HSE06+D3(BJ) run on P₂S₃ [P-1] finished: calculated E_gap = 2.7 eV
PBE0 run on CdGeP₂ chalcopyrite, under biaxial strain of -1% in the (001) plane finished: calculated E_gap = 2.4 eV; vs expt.: unstrained CdGeP2 (I-42d): band gap 1.8 eV